Compound & Symmetry & Case & Functional & Remark & Result \\
\hline
a-HfO$_{2}$ with a surface OH coverage of 6.7 per nm² & - & (cyclopentadienyl)tris(dimethylamido)hafnium adsorbed on a full inhibitor layer of ethanol (bound by EtOH + OH* → C2H5O* + H2O; 5.9 per nm²), surface cell area 1.19 nm², p = 10 Pa & transition-state theory on optB88-vdW//r²SCAN+rVV10 & not checked against measurements; one patch of a glass that a learned potential made; with estimated vibrations & lg θ$_{eq}$ for molecular adsorption at 250 °C, with no reactions considered -5.9 \\
α-cristobalite SiO2(101) with 4.9 single silanols per nm² & - & surface O atom (bonded to Si, and to W of the adsorbate; 0.1 Å below the adsorbate-free surface's top heavy atom) beside the adsorbed product of the step O-WF5* + Si2H6 → O-WHF4* + SiH2(SiH3)F (earlier: WF6 binds at O-H and loses F as HF), coverage 0.61 per nm² & HSE06 ΔSCF on r²SCAN+rVV10 geometries & its lab check passed, but had no case like this; the product may have lower forms & binding energy E$_{b}$ of the oxygen 1s level with respect to the vacuum level of the surface without adsorbates (calibrated to one measured line) 538.15 eV; binding energy offset of the oxygen 1s photoemission peak from the substrate's own peak 0.19 eV \\
silicon (Si) & Fd-3m & ordered alloy formed by replacing 1 out of every 32 Si atoms with Ge, Si$_{31}$Ge (I-43m), uncharged cell, stretched in the [111] direction with all other strains free to relax & RPBE & - & true axial stress σ$_{t}$ under 15% tensile strain 17.7 GPa; true axial stress σ$_{t}$ under 17.5% tensile strain 18.1 GPa; true axial stress σ$_{t}$ under 20% tensile strain 18.0 GPa; true axial stress σ$_{t}$ under 22.5% tensile strain 16.9 GPa \\
unsupported (11-20) slab of corundum-type α-Al$_{2}$O$_{3}$ (space group R-3c) containing 6 cation layers & - & clean surfaces, biaxial strain ε = +2%, indices of the 4.8 × 4.8 × 13.0 Å bulk cell & r²SCAN+rVV10 & not checked against measurements; the k-mesh can miss a band edge & electron affinity measured from the bulk E$_{C}$ to the mean of the two surface vacuum levels 1.86 eV \\
*OC(O)CFO → *CFC(O)O + *O over Cu(111) & - & - & harmonic transition-state theory on optB88-vdW//rev-vdW-DF2 & the same calculation in rev-vdW-DF2 missed its lab check on barriers & log10 of the rate constant of the forward reaction in s⁻¹ at 200 °C -13.0; log10 of the rate constant of the forward reaction in s⁻¹ at 300 °C -8.7; log10 of the rate constant of the forward reaction in s⁻¹ at 400 °C -5.7; log10 of the reverse rate constant in s⁻¹ at 300 °C, per site at unit coverages 7.9 \\
bare GaN(10-10) & - & reaction MoO2Cl2 → MoO2Cl* + Cl* (dissociative adsorption), 0.99 nm² cell & RPBE//r²SCAN+rVV10 & r2SCAN+rVV10 missed its lab check on barriers; a higher saddle may lie on the way; the saddle covers only a later part of the step; the saddle may be that of another motion & energy barrier measured from the start of the path 0.54 eV; transition-state energy relative to the separated reactants -1.40 eV; reverse barrier 0.32 eV \\
reaction RuHCl$_{2}$(g) → RuHCl(g) + Cl(g) & - & - & ωB97M-V//ωB97X-D3(BJ) & not checked against measurements; a ground state's spin is unsure & bond dissociation energy (BDE) at 0 K 3.81 eV \\
[Cu(NH$_{3}$)(OH)(H$_{2}$O)$_{3}$]⁺ in aqueous solution & - & square pyramidal, doublet & ωB97M-V/SMD//B3LYP-D4 with 12 explicit outer waters & a structure keeps a stray imaginary mode & total outer-water charge (IAO) 0.20 e \\